Simulation summary

Within HSE06 hybrid DFT, H₄N₂Zn (I4̄2d) is found to have a calculated least direct gap of 3.89 eV. Within r²SCAN+rVV10, the (001) facet of BaCaHSb (P4/nmm) is found to have a surface energy of 0.36 J/m².